Calculated properties

We ran r²SCAN+rVV10 on PtIrTe3 (R-3m) and found that its degree of current spin polarization (negative when minority-spin dominated) is 0.0 %, its square root of the Fermi-surface average of v_F² is 6.05 10⁵ m/s, its minimum directional plasma frequency is 3.06 eV, its resistivity scaling figure of merit ρ_0 × λ is 15.6 10⁻¹⁶ Ω m², its ρ_0λ along the optimal transport axis is 12.3 10⁻¹⁶ Ω m² and its resistivity times electron mean free path along the axis where the product is largest is 33.0 10⁻¹⁶ Ω m².
When Bi4PbHg3Li2 (P4/mmm) (wavelength: 633, thickness: 10) is calculated with PBEsol, the color coordinate a* is 1, the CIE b* is 2, the chroma is 2, the solar absorptivity of a planar surface is 11 %, the daylight transmittance at a film thickness of 10 nm is 27 % and the width of the photon-energy interval showing hyperbolic behaviour is 0.00 eV.
We ran r2SCAN on Ti2GeO6 (C2/m) and found that its heat of formation is -2.8 eV per atom.
When Li2Zr5S8 (C2/m) is calculated with r2SCAN, the intermediate-to-maximum principal plasma frequency ratio is 0.97, the average interband ε_2 from 800 to 2500 nm is 20.2, the mean absorption cross section per unit volume of a small sphere in water at wavelengths from 700 to 1350 nm is 9.3 μm² per μm³ and the mean absorption cross section per unit volume of a small sphere in water at wavelengths from 400 to 700 nm is 28.3 μm² per μm³.
We ran r²SCAN+rVV10 on Be2ZnI4Cl2 (Ibam) and found that its magnetization M is 0.0 Bohr magnetons per atom.
We ran full matrix elements in PBEsol, on HSE06's bands on AlMg2LiTe4 (I-4) (carriers: holes) and found that its hole mobility μ_h (full matrix elements) is 44 cm2/V·s.
When cubic perovskite CsCaF3 (Pm-3m) is calculated with r2SCAN, the low-frequency dielectric constant is 8.
We ran HSE06 on Mg2NaKH6 (Fm-3m) and found that its calculated bandgap is 3.9 eV.
When AgSCN (silver thiocyanate) (C2/m) is calculated with r²SCAN+D4, the theoretical density is 3.52 g/cc and the signed distance to the hull of all other phases (positive above) is 321 meV atom⁻¹. As measured, AgSCN (C2/c) has a density of 3.746 g/cm³.
When PdBa3 (P-3m1) is calculated with PBEsol with the coupling to phonons, the electronic heat capacity coefficient γ_el is 8.82 mJ/(mol K²).
We ran r2SCAN on K3VO4 (potassium orthovanadate) (I-42m) and found that its low-frequency dielectric constant is 6.
We ran r2SCAN on AlTiZr2H (P4/mmm) and found that its calculated bandgap is 0.0 eV.
We ran r²SCAN, of the electrons alone, at long wavelengths on glaserite tripotassium sodium disulfate and found that its birefringence magnitude is 0.021 and its refraction index is 1.512. Experiment gives it a size of the birefringence of 0.006 (glaserite) and a refractive index of 1.491 (glaserite, at 589 nm, in the basal plane).
We ran HSE06 on h-BN (P63/mmc) and found that its calculated bandgap is 5.5 eV. Measurements on it find a band gap of 6.0 eV (hexagonal).
We ran PBEsol on Pb2Rh (I4/mcm) and found that its Allen–Dynes logarithmic average frequency is 8.9 meV, its λ_L (clean limit) is 54 nm, its clean-limit coherence length is 635 nm and its λ_ep⟨(ħω)²⟩ is 55 meV².
When ZrF3 (zirconium trifluoride) (P4/n) is calculated with r2SCAN, the average volume per atom is 12 Å3/atom.
We ran at 1064 nm, PBE carried to HSE06's gap by Miller's rule on Li2CaTiO4 (I-42m) (wavelength: 1064) and found that its highest phase-matchable effective SHG coefficient at 1064 nm is 0.00 pm/V, its nonlinear optical figure of merit d²/n³ for phase matching at 1064 nm is 0.00 pm²/V², its powder SHG coefficient at 1064 nm is 3.00 pm/V and its largest nonlinear optical coefficient d at 1064 nm with all waves polarised in the same direction is 4.09 pm/V.
When Ca2LaP2 (P-3m1) is calculated with optB86b-vdW, the heat of formation is -1.2 eV per atom.
When AlYLa2 (P4/mmm) is calculated with r2SCAN, the magnetization M is 0.0 Bohr magnetons per atom.
We ran rev-vdW-DF2 on NaHS (sodium hydrosulfide) (R3m) and found that its average volume per atom is 17 Å3/atom.
We ran PBEsol, quasi-harmonic to first order on Sn2Hg3Dy3 (Cmcm) and found that its mean linear thermal expansivity at 300 K calculated with the PBEsol functional is 15.3 10⁻⁶/K, its PBEsol mean coefficient of linear thermal expansion (CLTE) between 300 and 1000 K is 15.6 10⁻⁶/K, its thermodynamic Gruneisen parameter γ_th from PBEsol at T = 300 K is 2.00 and its PBEsol thermal pressure coefficient at 300 K is 3.44 MPa/K.
We ran r²SCAN+rVV10 on Rb2N4OC (Fmm2) and found that its magnetization M is 0.0 Bohr magnetons per atom.
We ran r²SCAN+rVV10 on AlLuTeO6 (P312) and found that its theoretical density is 6.88 g/cc, its signed distance to the hull of all other phases (positive above) is -4 meV atom⁻¹ and its E_coh per atom is 5.74 eV per atom.
We ran PBE on Au3Tl2Bi (P3m1) and found that its average volume per atom is 27 Å3/atom.
We ran r2SCAN on ZrMoC2 (P63/mmc) and found that its heat of formation is -0.6 eV per atom.
We ran r²SCAN+rVV10 on Li2Si5O11 (C2) and found that its heat of formation is -2.9 eV per atom.
We ran an optimally tuned hybrid (PBE-based, with a spin-orbit correction) on GaZnBO4 (I-4) and found that its min. direct gap minus E_g (optimally tuned hybrid DFT) is 0.23 eV.
We ran r²SCAN+rVV10 on La2CaTe4 (I-42d) and found that its pressure derivative of the average refractive index (dn/dP) is 28.72 10⁻³ per GPa, its maximum stress-optic coefficient is 19.9 per TPa, its maximum M_2 (longitudinal acoustic mode) is 65.14 10⁻¹⁵ s³/kg and its Brillouin figure (n⁷p²/ρv)_max is 1855 10⁻⁹ m² s/kg.
We ran HSE06 on CuSiPS (Pmn2_1) and found that its calculated bandgap is 1.0 eV.
When Li3TiO3F (Pmn21) is calculated with r2SCAN, the magnetization M is 0.0 Bohr magnetons per atom.
When CuHgAlBr6 (C2) is calculated with HSE06, the calculated smallest direct band-gap energy E_g,dir is 2.59 eV.
We ran r²SCAN with independent particles and HSE06's gap on Ca(N3)2 (calcium azide) (Ccce) (gap: HSE06, wavelength: 546, thickness: 500) and found that its electronic contribution to the relative permittivity at the independent-particle level is 3.66.